First-principles data

formula & system & functional & remark & ¹¹⁵In nuclear quadrupole coupling constant (C_Q) [MHz] \\
\hline
a-InGaZnO4 model prepared by cooling at 3 K/ps & In atom (bonded to 5 O at 2.05 to 2.22 Å), sample 7, generated by quenching, no defect introduced & r2SCAN with semicore states & such values missed their lab check, which had only other elements; a learned potential made the glass & 110 \\